GGA-PBEsol run on HfNiGe (hafnium nickel germanide) in Pnma, (100) facet, 12.9 Å thick layer finished: surface energy σ = 2.49 J/m²
SCAN+rVV10 run on RuPdP in F-43m, (110) surface, 9.8 Å film (remark: doubtful: it includes the strain energy of another functional's geometry) finished: surface energy σ = 1.97 J/m²
r²SCAN run on Ga2NAs in Pmc2_1, neutral v_Ga (site 2 of 2), pure-element reservoirs, 32-atom supercell finished: formation energy = 2.94 eV
r²SCAN run on KLuO2 (potassium lutetium oxide) in P6_3/mmc, (11-20) facet, 5.0 Å thick layer finished: IP = 3.13 eV